Simulation summary

α-quartz SiO2 in P3221, P on Si's site next to interstitial F, charge +1, spin 1/2, about C1 symmetry, nucleus: P with 4 O at 1.51 to 1.53 Å, part of the defect, 6.15 Å from the atom with the most spin; DD-PBE0 on HSE06 geometries (remark: HSE06, which gave the structure, may spread the hole too far); Voronoi atomic spin population ρ: 0.000 electrons